Computed values

At the ωB97X-D3(BJ) level, the transition state of the gas-phase protolysis InCp + CH3SH → In(CH3S) + CpH (singlet pathway) shows a distance between the In and C atoms of the bond being broken of 2.92 Å, an In-C Mayer bond order (breaking bond) of 0.54, a distance between the H and S atoms of the bond being broken of 1.58 Å, a H-S Mayer bond order (breaking bond) of 0.54, an In···S separation in the nascent bond of 2.62 Å and a Mayer bond order of the developing indium–sulfur bond of 0.61.